CoMn [Pm-3m], ε_biax = +1.2% in the (110) plane by r2SCAN -> lowest optical phonon at the zone centre (negative if imaginary) 262.6 cm⁻¹
SnCuF6 [P-1], under uniaxial strain of -3% in the [010] direction by PBEsol (remark: without LO-TO splitting) -> top optical phonon 580 cm⁻¹